- CsKUF6 (space group P312): r2SCAN+U NN U–F separation 2.19 Å, NN K–F separation 2.65 Å, NN Cs–F separation 3.04 Å
- orthorhombic La2Se9U2 (space group Pmma, orthorhombic): r2SCAN+rVV10 plasma frequency ωp 3.43 eV, square root of the mean-square Fermi velocity 7.95 ×10⁵ m/s, interconnect figure of merit ρλ 40.4 ×10⁻¹⁶ Ω m², smallest principal plasma frequency 0.17 eV, ωp,max 4.89 eV, ρ0λ along the best axis 19.4 ×10⁻¹⁶ Ω m²
- monoclinic Br2EuH6N2 (space group C2/m, monoclinic): r2SCAN+rVV10 effective mass mn* for electrons 22° away from [10−1] 0.37 m_0, me* perpendicular to that axis 0.42 m_0
- Ti2V3Al2 (space group C2/m): DFT (r2SCAN) mean Bader basin volume V_Bader of Ti 12.4 Å^3, mean Bader basin volume V_Bader of V 15.8 Å^3, mean Bader basin volume V_Bader of Al 17.8 Å^3
- monoclinic MnS8Ti4 (space group C2/m, monoclinic): DFT (r2SCAN) stiffness matrix element C46 -4.0 GPa
- rhombohedral Br6LiSr2Tl (space group R3, rhombohedral): DFT (r2SCAN) r2SCAN band gap without spin-orbit coupling 4.35 eV
- orthorhombic Gd3O7Sb (space group Cmcm, orthorhombic): DFT (r2SCAN) occupation n_5d per Gd atom 1.1, centroid of the occupied Gd 5d PDOS (E_VBM = 0) -2.51 eV, occupation n_4f per Gd atom 7.1, centroid of the occupied Gd 4f PDOS (E_VBM = 0) -2.33 eV, occupation n_5s per Sb atom 0.7, centroid of the occupied Sb 5s PDOS (E_VBM = 0) -8.00 eV
- tetragonal CaRh4Sn3Sr2 (space group P-4m2, tetragonal): DFT (r2SCAN) wavelength of the reflectance dip 410 nm, reflectivity at the bottom of the spectral dip 42 %
- triclinic C16H26B2N2O8 (space group P1, triclinic): r2SCAN+rVV10 stiffness matrix element C44 7.3 GPa, stiffness matrix element C55 22.9 GPa, stiffness matrix element C66 5.1 GPa, stiffness matrix element C14 -4.9 GPa, stiffness matrix element C15 -7.0 GPa, stiffness matrix element C16 0.9 GPa
- monoclinic Mn2O8SnSr2 (space group C2/m, monoclinic): r2SCAN+U electron mass parallel to the b-axis 0.98 m_0, effective electron mass in the a direction 4.1 m_0
- tetragonal Au3Ba2BiIn4 (space group P-4m2, tetragonal): DFT (r2SCAN) imaginary part of the dielectric constant due to interband transitions at 0.5 eV 73, imaginary part of the dielectric constant due to interband transitions at 0.75 eV 62, imaginary part of the dielectric constant due to interband transitions at 1 eV 43, imaginary part of the dielectric constant due to interband transitions at 1.25 eV 27, imaginary part of the dielectric constant due to interband transitions at 1.5 eV 25, imaginary part of the dielectric constant due to interband transitions at 2 eV 18
- cubic ordered Ga0.25Al0.75P (space group P-43m, cubic): DFT (r2SCAN) CBM effective mass 0.59 m_0